First-principles data

Within HSE, HfZrBr4Cl4 (P2/c) is found to have a computed least direct gap of 3.89 eV.
the Si-terminated 3C-SiC(111) surface with 2/3 ML H and 1/3 ML OLi at a strain of −0.5% was studied in GGA-PBEsol (remark: counted from the hydrogen-terminated face), where its added surface stress equals 0.0736 N/m.